- a-Ta2O5 (4.7 OH/nm²), N atom (in C4H13N2OTi; bonded to 2 C and Ti, and to Ta of the surface) of the adsorbed product of the step O-Ti(NMe2)3* + H2O → O-Ti(NMe2)2(OH)* + HNMe2 (earlier: Ti(NMe2)4 binds at O-H and loses NMe2 as HNMe2), θ = 0.79 nm⁻²: r2SCAN+rVV10 (remark: one small patch, and a learned potential made the glass; the surface is metastable, as it has a lower form; the product may have lower forms) minimum N–C bond length 1.47 Å, length of the longest nitrogen–carbon bond 1.48 Å, length of the N–Ti bond 2.15 Å, length of the N-Ta bond to the substrate 2.26 Å, z − z(top heavy atom of the adsorbate-free surface) -1.7 Å
- HfO2(-111) (monoclinic, hydroxylated, 2.3 terminal OH nm⁻² + 2.3 bridging OH nm⁻²), N atom (in C9H23HfN3; bonded to 2 C and Hf) of the adsorbed product of the step O-Hf(NEtMe)3* + O → O-Hf(NEtMe)2(NMeCHMe)* + OH (earlier: Hf(NEtMe)4 binds at O-H and loses NEtMe as HNEtMe), θ = 0.76 nm⁻²: r2SCAN+rVV10 (remark: the product may have lower forms) minimum N–C bond length 1.37 Å, length of the longest nitrogen–carbon bond 1.47 Å, length of the N–Hf bond 2.12 Å, z − z(top heavy atom of the adsorbate-free surface) 2.9 Å